DFT results

At the HSE06 on r2SCAN geometries level, an O atom (bonded to 3 In; to 3 In and 1 Zn without the defect; 3.31 Å from the defect) at an O vacancy holding one H (charge +1; as H on metal; the missing O was bonded to 2 Ga and 1 Zn; nearest metals Ga at 1.8 Å, Ga at 2.1 Å, Zn at 2.7 Å, In at 3.6 Å and In at 3.9 Å) in a-InGaZnO₄ at a low density of 5.24 g/cm³ (remark: such values missed their lab check; a learned potential made the glass) shows a quadrupole coupling C_Q of ¹⁷O of 5.19 MHz.